When an In atom (with a share of the trapped electrons; neighbours O at 2.19, 2.22, 2.23 and 2.42 Å; nearest metal Zn at 2.85 Å; 3.47 Å from the defect) at an O vacancy holding one H (charge -1; as H on metal; the missing O was bonded to 1 In, 1 Ga and 2 Zn; nearest metals Zn at 2.0 Å, Ga at 2.0 Å, In at 2.1 Å, Zn at 2.3 Å and Zn at 3.4 Å) in amorphous mixed oxide of indium, gallium and zinc in the atomic proportions 1:1:2 is calculated with r2SCAN ΔSCF (remark: not checked against measurements; a learned potential made the glass; it may ionize in a larger cell; metals trap two of the electrons, and in HSE06 such forms are almost never as stable as charge +1; without the cell's charged background, about 0.2 eV higher per unit of positive charge), the XPS chemical shift ΔE_b of the In 3d level relative to its mean in the defect-free film is -0.55 eV.
We ran r²SCAN on the tin-vacancy pair (SnGa–VO) in beta-gallium sesquioxide (most favourable atomic arrangement for each defect charge) (remark: not checked against measurements) and found that its relaxation volume ΔV_rel of the +1 charge state, Fermi energy at the valence band edge is 1.8 Å³, its charge-state +1 relaxation volume, Fermi level pinned to the conduction band edge is 9.1 Å³, its gradient of formation energy against tensile biaxial strain, (001) plane, charge +1, p-type limit (E_F at VBM) is -51 meV/% and its strain derivative of the defect formation energy under uniaxial tension along [100], charge state +1, Fermi level at the VBM is 20 meV/%.
We ran RPBE//rev-vdW-DF2 on conversion of the ring species cyclo[CH₂CH₂CH₂CHCH]* to cyclo[CH₂CH₂CHCHCH]* with release of H* onto Mo(321) (remark: not checked against measurements) and found that its surface reaction energy ΔE, each adsorbate in its own cell is -0.52 eV.
When a Zr atom (bonded to 8 O at 2.07 to 2.50 Å; 4.0 Å from the defect's centre; 3.1 Å into the monoclinic ZrO2(010) from the electrode's outer plane) at C on O's site (0.8 Å outside the electrode's outer plane) in a stack of m-phase ZrO₂(010) film between TiN(001) contacts with 5.5 added oxygen atoms per square nanometer is calculated with r2SCAN ΔSCF (remark: atoms' shifts narrowly missed their lab check; one small model of the interface; includes a wider rearrangement of the stack; atoms move off their sites; a final state screened by an electron from the metal, up to 1 eV under the poorly screened one; the oxide's binding energies are probably too high), the Zr 3d BE shift vs. ZrF₄(g) (solid from E_F, gas from E_vac) is -8.82 eV.
We ran r2SCAN-D4//ωB97X-D3(BJ) on the gas-phase dissociative electron attachment e⁻ + YCl3(NCMe) → YCl2(NCMe) + Cl⁻ (NCMe: acetonitrile) (remark: not checked against measurements) and found that its thermodynamic energy threshold E_thr at 0 K is 1.45 eV.
We ran r2SCAN ΔSCF on r2SCAN+rVV10 geometries on an N atom (in a molecule with no bond to the surface; bonded to 3 H; accepting an H bond from O, donating an H bond to O) of intact adsorbed NH3 on SiO₂ (amorphous, 4.1 surface OH per nm²) (surface coverage 0.69 nm⁻²) (remark: not checked against measurements; one small patch, and a learned potential made the glass; the surface is metastable, as it has a lower form) and found that its nitrogen 1s core-electron binding energy shift (ΔCEBE) from N bonded to 3 H in gaseous NH₃ is 0.14 eV, its initial-state N 1s chemical shift referenced to N bonded to 3 H atoms in the free NH₃ molecule is 1.32 eV and its final-state component ΔE_final of the N 1s shift from N bonded to 3 H in NH₃ gas is -1.18 eV.
When gaseous TiMe3 (name: trimethyltitanium) is calculated with binary-encounter-Bethe (BEB) theory on Hartree-Fock orbitals with an ωB97M-V threshold (remark: not checked against measurements; Hartree-Fock's electronic state may differ from DFT's), the total electron impact ionisation cross-section at 50 eV is 12.8 Å², the total electron impact ionisation cross-section at 70 eV is 13.4 Å², the total electron impact ionisation cross-section at 100 eV is 13.0 Å², the total electron impact ionisation cross-section at 200 eV is 10.2 Å², the total electron impact ionisation cross-section at 500 eV is 5.96 Å² and the total electron impact ionisation cross-section at 1000 eV is 3.61 Å².
We ran HSE on carbon-vacancy-assisted migration of carbon-site boron in 4H-carborundum (path: the lowest for long-range travel within one plane, charge -1) (remark: not checked against measurements) and found that its migration barrier is 4.20 eV.